Computed values

α-cristobalite SiO₂(101) terminated by 4.9 non-geminal single silanol groups per nm², reaction O-H* + Co(EtCp)2 → O-Co(EtCp)* + EtCpH (first ligand exchange), surface supercell of 1.63 nm² by RPBE//r2SCAN+rVV10 (remark: not checked against measurements) -> reactant adsorption energy (negative if bound) 0.23 eV, energy of reaction from isolated reactants to adsorbed products, before any product desorbs 1.36 eV